Within r2SCAN meta-GGA, O trapped at a vacancy of Al in CoAl (Pm-3m) (O next to 1 Co and 4 Al, one Co atom moved from its own site to a site of Al) (remark: run without spin, though r2SCAN would give the crystal moments) is found to have a minimum O-Co distance of 1.90 angstrom, a minimum O-Al distance of 1.92 angstrom and a distance from O to the nearest ideal Co lattice site (vacant) of 1.16 angstrom.